Computed values

Crystal & System & Method & Remark & +1/-1 CTL with respect to the VBM of Si [eV] \\
\hline
interstitial H near the interface of SiO2 on Si(110) & 0.0 Å into the Si from interface 2, bonded to 1 O at charge +1, bonded to 1 Si at charge -1 & TASK & one site in one model; its depth differs with its charge; the same calculation in HSE06 missed its lab check & 0.45 \\